formula; space group; system; method; remark; result; experiment
Sc₃CoAl₃Sn₂; P6̄2m, #189; -; r2SCAN+rVV10; -; average DOS within approximately ±0.2 eV of the Fermi level 0.331 states/eV per atom; -
Ti₃Se₂Te₄; P3̄m1, #164; -; rVV10; -; "average DOS within approximately ±0.2 eV of the Fermi level 0.506 states/eV per atom; Hill shear modulus 20.73 GPa; E_Hill 52.11 GPa; elastic constant C11 85.07 GPa; elastic constant C12 23.24 GPa; elastic constant C13 18.77 GPa"; -
CsKWO₂F₄; Cm, #8; -; SCAN+rVV10; -; ΔE_mix vs. C2/m Cs₂WO₂F₄ and C2/m K₂WO₂F₄ 19.72 meV per atom; -
ordered SrIrZn₀.₅Cd₁.₅; Pm, #6; -; r2SCAN+rVV10; -; formation energy from the elements -0.17 eV per atom; -
monoclinic barium carbonate; -; -; HISS; -; calculated VBM–CBM gap 7.16 eV; -
rock-salt barium monoxide; Fm3̄m, #225; -; TPSS; -; calculated lowest direct bandgap 2.036 eV; smallest direct gap = 3.98 eV (NaCl type, single crystal, 2 K, direct gap at X point)
ordered CdBe₂S₂.₅Se₀.₅; R3m, #160; -; PBEsol; -; "min. optical phonon freq. at Γ (imag. as negative) 35.11 cm⁻¹; mean high-frequency relative permittivity 5.970; n_avg (long-wavelength limit, mean over directions) 2.443"; -
Pt₂Cu₃Ag₃; Fmmm, #69; -; EAM (force field); doubtful: the cell and its end members may not have kept one structure; ΔE_mix vs. Pm3̄m PtCu₃ and Pm3̄m PtAg₃ 67.64 meV per atom; -
Ti₂Si₃; P6₃/mmc, #194; -; PET-OMat-S (machine-learned potential); -; "Hill shear modulus 56.73 GPa; E_Hill 145.1 GPa; elastic constant C11 136.2 GPa; elastic constant C12 67.54 GPa; elastic constant C13 107.5 GPa; elastic constant C33 216.4 GPa"; -
NbPt₂; Fd3̄m, #227; at the lattice parameters of NbCo₂; LDA (VWN)+SOC; -; average DOS within approximately ±0.2 eV of the Fermi level 0.801 states/eV per atom; -
chalcopyrite CdSnAs2; I-42d; -0.5% biaxial strain in the (100) plane; HSE06; -; calculated VBM–CBM gap 0.29 eV; unstrained CdSnAs2 (chalcopyrite, I-42d): band gap = 0.26 eV (298 K)
zinc-blende gallium(III) nitride; -; uniaxially strained by +3% along [111]; PET-OMat-S (machine-learned potential); -; "total energy per atom referenced to zero strain 10.63 meV per atom; uniaxial tensile stress (negative in compression) 9.775 GPa"; -
CdGa₄Bi₄Te; R3m, #160; -1.5% (112̄0) biaxial strain; PET-OMat-S+D3(BJ) (machine-learned potential); -; "total energy per atom referenced to zero strain 3.386 meV per atom; avg. in-plane stress (+ = tension) -1.125 GPa"; -
TiVPd₈; P4/m, #83; -; HSEsol; -; "average DOS within approximately ±0.4 eV of the Fermi level 0.481 states/eV per atom; spin polarisation near the Fermi level 21.81 %; largest local magnetic moment (spin contribution) 2.242 μB; ΔE_mix vs. I4/m TiPd₄ and I4/m VPd₄ -57.49 meV per atom"; -
PtRhB₂; I4̄m2, #119; at 1.5 GPa; HSE06; -; "average DOS within approximately ±0.2 eV of the Fermi level 0.324 states/eV per atom; Fermi velocity averaged over the Fermi surface 6.781 10⁵ m/s"; -
TaNbW2; P2/m; -; SevenNet-0 (machine-learned potential); without LO-TO splitting; top zone-centre optical mode 197 cm⁻¹; -